{"formula": "unsupported (010) nanosheet comprising 4 cationic layers of orthorhombic Pca21-ZrO2", "case": "polar axis c, with 2 × (O replaced by 2 F) on each face per 27 Å² cell", "xc": "HSE06 on r2SCAN+rVV10 geometries", "remark": "not checked against measurements; it may have no barrier to the lower form; only metastable", "surface energy per unit area (mean of both faces, relative to the crystal and free HF and H2O at 0 K) [J m⁻²]": -1.0, "E − E_ref (ref.: bulk monoclinic P21/c with isolated HF and H2O at 0 K) [meV per cation]": -348.7, "E_sub per substitution of 2 F for one O on the pristine slab, using HF and producing H2O (negative when energetically favoured) [eV]": -2.266, "unsigned vacuum potential jump ΔV_vac between opposite faces [eV]": 1.91, "change in ionization potential relative to the bare film (from the bulk VBM, averaged over both surfaces) [eV]": 1.31}
{"formula": "free-standing SnO2 in the rutile structure (P42/mnm, (001) slab, thickness = 5 cation layers)", "case": "bare", "xc": "one-shot HSE06 on r2SCAN+rVV10 orbitals and geometries", "remark": "not checked against measurements", "surface energy per unit area (mean of both faces) [J m⁻²]": 2.1, "relative energy with respect to the bulk rutile phase (P42/mnm) [meV per cation]": 1198.3}